Calculated properties

Compound & Symmetry & System & Theory & Remark & ΔE_ads of H₂O [eV] \\
\hline
Ba₆La₂Al₄O₁₅ & Cc, no. 9 & (010) face & r2SCAN & with the H2O split & -1.95 \\
SrLa₃MgAlO₈ & Amm2, no. 38 & (110) face & r2SCAN & with the H2O split & -1.89 \\
barium zincate & Cmcm, no. 63 & (010) face & r2SCAN & with the H2O split & -1.63 \\
Zr₃SiO₈ & I4̄2m, no. 121 & (001) face & r2SCAN & - & -1.30 \\
A-lanthanum oxide & - & (011̄1) face & r2SCAN & with the H2O split & -1.69 \\